1. YInO<sub>3</sub> (space group P6<sub>3</sub>/mmc), lattice parameters set to LaInO<sub>3</sub> values: B1WC calculated lowest direct band-gap energy E<sub>dir</sub> 3.326 eV
2. MgO (space group Fm-3m), +0.75% uniaxial strain along [111]: optPBE-vdW strain-induced change in total energy 0.493 meV/atom, uniaxial stress (tension positive) 2.507 GPa
3. LaRhF<sub>6</sub> (space group R-3): SevenNet-l3i5 (machine-learned potential) formation energy from the elements -2.9 eV atom⁻¹
4. Hf<sub>4</sub>NbWAl<sub>6</sub> (space group C2/m): r2SCAN average DOS within approximately ±0.4 eV of the Fermi level 0.542 states/eV per atom